| Crystal | Space group | Theory | Remark | Magnetization M [μB per atom] |
|---|---|---|---|---|
| Mo4C | Pmn21 | r²SCAN | - | 0.00 |
| BaMnZn2GeAs | Cmcm | r²SCAN | - | 0.00 |
| KTmAgO₂ (potassium thulium silver oxide) | No. 160 | r²SCAN | 4f moments left out | 0.00 |
| GdRuO₄ (gadolinium ruthenium oxide) | No. 29 | HSE06 | - | 0.00 |
| La₂HfTcO₇ (lanthanum hafnium technetium oxide) | No. 20 | r²SCAN | - | 0.00 |
| ScPtGe₂As₅ | No. 12 | r²SCAN+rVV10 | - | 0.00 |
| MgAu₂S₂ (magnesium gold sulfide) | No. 2 | r²SCAN+rVV10 | - | 0.00 |
| SrGa₂GeN₄ | No. 144 | r²SCAN | - | 0.00 |
| SrTi₂H₆ (strontium titanium hydride) | No. 166 | r²SCAN+rVV10 | - | 0.02 |
| Zn₂Sb₂S₅ | No. 7 | r²SCAN+rVV10 | - | 0.00 |
| chalcopyrite CuAlSe2 | I-42d | r²SCAN+rVV10 | - | 0.00 |
| Bi₂UO₆ (bismuth uranium oxide) | No. 29 | r²SCAN | - | 0.00 |
| CuO (copper oxide) | No. 66 | r²SCANh | - | 0.00 |
| YAlAs₂ (yttrium aluminum arsenide) | No. 31 | r²SCAN+rVV10 | - | 0.00 |
| Nb₂VO₇ (niobium vanadium oxide) | No. 15 | r²SCAN+U+rVV10 | the magnetic order is undecided | 0.10 |
| Sc₂TiO₅ (scandium titanium oxide) | No. 12 | r²SCAN+U | - | 0.00 |
| IrTaO₅ (iridium tantalum oxide) | No. 10 | r²SCAN+rVV10 | the magnetic order is undecided | 0.05 |
| CoZn | P4/nmm | r²SCAN | - | 0.88 |
| Al₂BiAs (aluminum bismuth arsenide) | No. 122 | r²SCAN+rVV10 | - | 0.00 |
| Fe₂₁Ga₇O₄₀ (iron gallium oxide) | No. 5 | r²SCAN+U | - | 0.75 |
| Ti₅Cu₈Ga₃ intermetallic | No. 221 | PBEsol | - | 0.12 |
| ZnAlPO | No. 129 | r²SCAN+rVV10 | - | 0.00 |
| Ca₄AgO₅ (calcium silver oxide) | No. 87 | r²SCAN | - | 0.00 |
| Mn₆Fe intermetallic | No. 148 | r²SCAN | - | 0.00 |